Computed values

Within r²SCAN, Hf2ZrVN4 (hafnium zirconium vanadium nitride) (space group No. 187) is found to have a formation energy of -1.6 eV per atom.

Cl2HRb (space group No. 140) was studied in GGA-PBEsol, where its c44 equals 6.20 GPa, its highest Γ-point phonon frequency of the simulation cell equals 993.9 cm^-1, its Poisson's ratio (Voigt–Reuss–Hill average) equals 0.284, its polycrystalline longitudinal sound velocity equals 3.065 km/s, its vt (polycrystal) equals 1.682 km/s and its Debye temperature ΘD from the average sound velocity equals 189.3 K.

Within GFN1-xTB (tight binding), zinc-blende AlP (space group No. 216) (-1% uniaxial deformation along [110]) is found to have a volume per atom of 21 Å3/atom.

Within GGA-PBEsol, BaAlNiGe2 (barium aluminum nickel germanide) (space group No. 22) is found to have a N(E) within ~0.4 eV of EF of 0.362 states/eV per atom, a highest Γ-point phonon frequency of the simulation cell of 311.5 cm^-1 and a BaAl2Ge2–BaNi2Ge2 mixing energy (I4/mmm endmembers as reference) of 14.00 meV/atom.

Br3MgPZn2 (space group No. 6) was studied in GGA-PBEsol, where its volume per atom equals 27 Å3/atom.

Li2MgZnH6 (lithium magnesium zinc hydride) (space group No. 146) was studied in N12, where its lowest q = 0 optical phonon frequency ν_opt (minus sign if imaginary) equals 139.9 cm^-1, its mean electronic dielectric constant ε∞ equals 4.698, its long-wavelength refractive index n∞ averaged over polarisation directions equals 2.168 and its Δn (ne − no) equals 0.029.

Within HSE, intermetallic PtCd2In (space group No. 123) is found to have a theoretical band gap Eg of 0.0 eV.

Ba2MgCdGa6 (space group C222) was studied in r²SCAN, where its average distance d_avg from Cd to the 4 nearest atoms equals 2.748 Å.